## orthorhombic TiNbGe (space group Pmmn)
GGA-PBEsol results
resistivity at 300 K: 28 μΩ cm